Q: What does LDA give for iridium substituting for lead (Ir_Pb) in PbSe2 [I4/mcm] (1 in 8) (remark: doubtful: it includes the strain energy of another functional's geometry)?
A: The substitution energy E_sub is 1.83 eV.

Task: estimate the BEEF-vdW result for Cd substituting for Al in Ni7Al [Fm-3m] (1 in 4).
Answer: substitution energy E_sub 2.36 eV

Task: estimate the r2SCAN+SOC result for tungsten substituting for niobium (W_Nb) in TaNb2VC4 [P4/mmm] (1 in 8).
Answer: substitution energy E_sub 1.58 eV

Q: What does MS0 give for rhenium substituting for titanium (Re_Ti) in corundum-type Ti2O3 (1 in 16) (remark: doubtful: it includes the strain energy of another functional's geometry)?
A: The substitution energy E_sub is 6.02 eV.

Q: What does HSE06 give for selenium substituting for oxygen (Se_O) in ScOF [P41212] (1 in 16)?
A: The substitution energy E_sub is 5.05 eV.

Q: What does PBEsol give for Cd substituting for Cu in CaCu2O4 [Pmna] (1 in 8) (remark: doubtful: two programs disagree under PBEsol)?
A: The substitution energy E_sub is 0.66 eV.

Q: What does TPSS give for zinc substituting for aluminum (Zn_Al) (site 4 of 6) in Al3As2Sb [P1] (1 in 12) (remark: doubtful: it includes the strain energy of another functional's geometry)?
A: The substitution energy E_sub is 0.90 eV.

Task: estimate the HSE06+D3(BJ) result for germanium substituting for tin (Ge_Sn) (site 5 of 5) in ordered SnS1.8Se0.2 [P3m1] (1 in 15).
Answer: substitution energy E_sub 0.88 eV